First-principles data

[HSE06 on r2SCAN geometries] amorphous InGaZnO_x (In/Ga/Zn molar ratio 4/2/3), O atom (bonded to 2 In and 1 Ga; 3.74 Å from the defect) at an O vacancy holding one H (charge +1; as H on metal; the missing O was bonded to 3 In and 1 Zn; nearest metals In at 2.1 Å, In at 2.3 Å, Zn at 2.4 Å, In at 2.7 Å and Zn at 3.1 Å) (remark: such values missed their lab check; a learned potential made the glass): ¹⁷O QCC (C_Q) = 5.33 MHz
[LAK on r2SCAN geometries] amorphous InGaZnO_x (In/Ga/Zn molar ratio 2/3/1), O atom (bonded to 1 In and 2 Ga at 1.88 to 2.13 Å), no defects, quench #1 (remark: such values missed their lab check; a learned potential made the glass): ¹⁷O QCC (C_Q) = 5.49 MHz